First-principles data

* CdSiP2 in I-42d, (001)-plane biaxial strain: -0.75%: TASK direction-averaged hole mass m_h (harmonic mean) 0.329 mₑ; vs experimental value: unstrained CdSiP2 (chalcopyrite, I-42d): hole mass 0.7 m_e
* C10H24P2O4 in C2/m: rVV10 (remark: doubtful) direction-averaged hole mass m_h (harmonic mean) 3.121 mₑ
* AuAgLa2O4 in P-1, ε_[010] = -1%, uniaxial: r²SCAN-L (remark: doubtful) direction-averaged hole mass m_h (harmonic mean) 0.904 mₑ
* Al4Ga4Te3SeS4 in P3m1, ε_[11-20] = -1.5%, uniaxial: rev-vdW-DF2 (remark: doubtful) direction-averaged hole mass m_h (harmonic mean) 0.260 mₑ
* Al2S3 in Imm2: AM05 direction-averaged hole mass m_h (harmonic mean) 1.092 mₑ
* SrAsH in R3m, (0001)-plane biaxial strain: +0.75%: r²SCAN+rVV10 direction-averaged hole mass m_h (harmonic mean) 0.285 mₑ, median optical transition energy 4.532 eV, strain energy 0.532 meV atom⁻¹, average in-plane stress (σ_xx + σ_yy)/2 (tensile > 0) 0.558 GPa
* cinnabar-type HgO: LDA (remark: doubtful) direction-averaged hole mass m_h (harmonic mean) 1.906 mₑ
* AgSbS2 in Pnma, (010)-plane biaxial strain: +1%: PBEsol direction-averaged hole mass m_h (harmonic mean) 1.645 mₑ, strain energy 0.969 meV atom⁻¹, average in-plane stress (σ_xx + σ_yy)/2 (tensile > 0) 0.724 GPa
* SrGe2Br6 in C2/m: r²SCAN+rVV10 direction-averaged hole mass m_h (harmonic mean) 1.166 mₑ, median optical transition energy 5.657 eV
* Ga5ScB2N8 in P3m1, fixed ScAl5B2N8 cell: r2SCAN direction-averaged hole mass m_h (harmonic mean) 0.750 mₑ
* C7BrF4N in Pna21: LDA direction-averaged hole mass m_h (harmonic mean) 2.795 mₑ
* C10H14O4Pt in P-1, (001)-plane biaxial strain: -0.5%: HSE06 (remark: doubtful) direction-averaged hole mass m_h (harmonic mean) 1.862 mₑ
* SrTiP2O8 in P-3m1: LDA+U (remark: doubtful) direction-averaged hole mass m_h (harmonic mean) 3.225 mₑ
* SnGeO3 in R-3: r²SCAN+rVV10 direction-averaged hole mass m_h (harmonic mean) 0.484 mₑ
* PdSr2H4 in I4/mmm: SCAN+rVV10 direction-averaged hole mass m_h (harmonic mean) 0.844 mₑ
* half-Heusler NiYSb, (001)-plane biaxial strain: -0.8%: LDA (remark: doubtful: the gap is so narrow that the bands may be inverted) direction-averaged hole mass m_h (harmonic mean) 0.276 mₑ